DFT results

tetragonal LaOCl (P4/nmm), (100) surface, 10.3 Å film
functional: PBE+D3(BJ)
valence band maximum below the vacuum level: 5.61 eV

lead dibromide (P6<sub>3</sub>mc, hexagonal), two-dimensional crystal, 3-layer stack
functional: rVV10
remark: doubtful
valence band maximum below the vacuum level: 6.95 eV

SSe<sub>3</sub>SnZr (Cm, monoclinic), two-dimensional crystal, layer number N = 1
functional: PBE+D3(BJ)
valence band maximum below the vacuum level: 5.97 eV

diarsenic trisulfide (P-1, triclinic), two-dimensional crystal, 2-layer stack
functional: DFT-LDA
valence band maximum below the vacuum level: 5.42 eV

Be<sub>3</sub>MgO<sub>4</sub>(010) surface (Cm, monoclinic), thickness t = 7.1 Å
functional: DFT (PBE)
valence band maximum below the vacuum level: 5.79 eV

niobia (P2<sub>1</sub>/m, monoclinic), two-dimensional crystal, 2-layer stack
functional: PBE+D3(BJ)
valence band maximum below the vacuum level: 9.27 eV
measured: Nb2O5 (phase not stated): ionisation energy = 7.79 eV

AlGaN<sub>2</sub>(100) surface (P-4m2, tetragonal), thickness t = 7.9 Å
functional: DFT-LDA
valence band maximum below the vacuum level: 5.80 eV

Ruddlesden–Popper Cs2CdCl4 (I4/mmm), (100) surface, 8.1 Å film
functional: HSE06 hybrid DFT
valence band maximum below the vacuum level: 6.74 eV

Al3PAsSb (Imm2), (010) surface, 4.1 Å film
functional: PBE+D3(BJ)
valence band maximum below the vacuum level: 5.15 eV

GeSiO4 (I41md), (110) surface, 4.3 Å film
functional: DFT (PBEsol)
valence band maximum below the vacuum level: 8.70 eV

cuprous iodide (P3m1, trigonal), two-dimensional crystal, 3-layer stack
functional: PBE+D3(BJ)
valence band maximum below the vacuum level: 4.73 eV
measured: CuI (F-43m): ionisation energy = 6 eV (photoemission threshold)

monoclinic LiO<sub>2</sub>Y(010) surface, thickness t = 15.2 Å
functional: DFT (PBE)
valence band maximum below the vacuum level: 4.57 eV

lithium nitride hydride(110) surface (I4<sub>1</sub>/a, tetragonal), thickness t = 8.5 Å
functional: DFT (PBEsol)
valence band maximum below the vacuum level: 3.52 eV

SSeW (R3m, rhombohedral), two-dimensional crystal, 3-layer stack
functional: HSE06@PBE
remark: doubtful
valence band maximum below the vacuum level: 3.94 eV

BiSbTe<sub>3</sub> (R3m, rhombohedral), two-dimensional crystal, layer number N = 1
functional: r²SCAN+D4
remark: doubtful
valence band maximum below the vacuum level: 5.27 eV

silver bismuth sulphide(11-20) surface (R-3m, rhombohedral), thickness t = 8.3 Å
functional: HSE06 hybrid DFT
valence band maximum below the vacuum level: 5.65 eV